amorphous Al2O3 with 7.2 OH per nm², trimethylaluminium adsorbed on a full inhibitor layer of aniline (bound by aniline + OH* → C6H6N* + H2O; 4.5 per nm²), less one molecule per cell,, 1.11 nm² cell
functional: r2SCAN+rVV10
remark: one patch of a glass that a learned potential made; the slab has a lower form
nearest-neighbor distance from the molecule's Al to inhibitor C: 2.77 angstrom
height of the precursor Al atom above the topmost heavy atom of the undisturbed layer: -0.7 angstrom
q$_{Bader}$ of the adsorbed molecule: -0.01 e